Simulation summary

Q: What does r²SCAN give for an H on metal at interstitial H (charge -1) in amorphous In-Ga-Zn-O (In:Ga:Zn = 5:1:6) (remark: such values missed their lab check, which had only other elements; a learned potential made the glass; some sites include a lasting rearrangement of the glass; most sites probably have a lower form)?
A: The average absolute quadrupolar coupling constant C_Q of H-2, 3 sites bonded to 1 In and 2 Zn is 0.057 MHz and the ²H NQCC magnitude abs(C_Q), averaged over the 6 sites where it is bonded to 2 Zn is 0.052 MHz.

Task: estimate the HSE06 on r2SCAN geometries result for an H on metal at an O vacancy holding one H (charge -1; with two electrons trapped on metals) in amorphous In-Ga-Zn-O (In:Ga:Zn = 1:4:1) (remark: such values missed their lab check, which had only other elements; a learned potential made the glass; some sites may ionize in a larger cell; some sites include a lasting rearrangement of the glass; most sites are probably less stable than at charge +1).
Answer: magnitude of the ²H NQCC C_Q, 26-site average 0.072 MHz, lower end of the range of ²H C_Q magnitudes at 26 sites 0.038 MHz, maximum magnitude of the ²H quadrupolar coupling constant C_Q over 26 sites 0.108 MHz, ²H C_Q magnitude std. dev. (1σ, 26 sites) 0.018 MHz, ²H NQCC magnitude abs(C_Q), averaged over the 8 sites where it is bonded to 1 Ga 0.079 MHz and ²H NQCC magnitude abs(C_Q), averaged over the 7 sites where it is bonded to 2 Ga 0.078 MHz

Task: estimate the r²SCAN result for a hydroxyl's H at interstitial H (charge +1) in amorphous In-Ga-Zn-O (In:Ga:Zn = 1:1:4) (remark: such values missed their lab check, which had only other elements; a learned potential made the glass; most sites include a lasting rearrangement of the glass).
Answer: mean abs(C_Q) of ²H over 5 sites where the attached O is coordinated by 3 Zn 0.239 MHz

Task: estimate the LAK on r2SCAN geometries result for an H on metal at an O vacancy holding one H (charge -1; with two electrons trapped on metals) in amorphous InGaZnO4 of low density (5.53 g/cm³) (remark: such values missed their lab check, which had only other elements; a learned potential made the glass; some sites may ionize in a larger cell; some sites aren't minima in HSE06; some sites include a lasting rearrangement of the glass; most sites are probably less stable than at charge +1).
Answer: average absolute quadrupolar coupling constant C_Q of H-2, 4 sites bonded to 1 In and 1 Zn 0.057 MHz and ²H NQCC magnitude abs(C_Q), averaged over the 3 sites where it is bonded to 2 Zn 0.059 MHz

Q: What does r²SCAN give for a hydroxyl's H at interstitial H (charge -1; with two electrons trapped on metals) in a-GaZnO (Ga:Zn = 1:5) (remark: such values missed their lab check, which had only other elements; a learned potential made the glass; some sites may ionize in a larger cell; most sites include a lasting rearrangement of the glass; most sites are probably less stable than at charge +1)?
A: The mean abs(C_Q) of ²H over 20 sites where the attached O is coordinated by 3 Zn is 0.243 MHz.

Q: What does r²SCAN give for an H on metal at interstitial H (charge -1) in amorphous In-Ga oxide (In:Ga = 3:1) (remark: such values missed their lab check, which had only other elements; a learned potential made the glass; some sites may ionize in a larger cell; some sites aren't minima in HSE06; some sites include a lasting rearrangement of the glass; most sites probably have a lower form)?
A: The magnitude of the ²H NQCC C_Q, 34-site average is 0.060 MHz, the lower end of the range of ²H C_Q magnitudes at 34 sites is 0.022 MHz, the maximum magnitude of the ²H quadrupolar coupling constant C_Q over 34 sites is 0.110 MHz, the ²H C_Q magnitude std. dev. (1σ, 34 sites) is 0.019 MHz, the ²H NQCC magnitude abs(C_Q), averaged over the 21 sites where it is bonded to 2 In is 0.059 MHz and the average absolute quadrupolar coupling constant C_Q of H-2, 7 sites bonded to 1 In and 1 Ga is 0.069 MHz.

Q: What does HSE06 on r2SCAN geometries give for a hydroxyl's H at interstitial H (charge -1; with two electrons trapped on metals) in amorphous In-Ga-Zn-O (In:Ga:Zn = 2:1:2) (remark: such values missed their lab check, which had only other elements; a learned potential made the glass; most sites may ionize in a larger cell; some sites aren't minima in HSE06; most sites include a lasting rearrangement of the glass; most sites are probably less stable than at charge +1)?
A: The ²H nuclear quadrupole coupling constant C_Q for H on O coordinated to 2 In and 1 Zn (mean absolute value, 7 sites) is 0.226 MHz and the ²H nuclear quadrupole coupling constant C_Q for H on O coordinated to 1 In and 2 Zn (mean absolute value, 6 sites) is 0.260 MHz.

Task: estimate the HSE06 on r2SCAN geometries result for an H on metal at an O vacancy holding two H (charge 0) in a-InGaO (In:Ga = 1:5) (remark: such values missed their lab check, which had only other elements; a learned potential made the glass; some sites include a lasting rearrangement of the glass).
Answer: magnitude of the ²H NQCC C_Q, 16-site average 0.071 MHz, lower end of the range of ²H C_Q magnitudes at 16 sites 0.040 MHz, maximum magnitude of the ²H quadrupolar coupling constant C_Q over 16 sites 0.102 MHz, ²H C_Q magnitude std. dev. (1σ, 16 sites) 0.019 MHz, ²H NQCC magnitude abs(C_Q), averaged over the 5 sites where it is bonded to 1 Ga 0.074 MHz and ²H NQCC magnitude abs(C_Q), averaged over the 7 sites where it is bonded to 2 Ga 0.072 MHz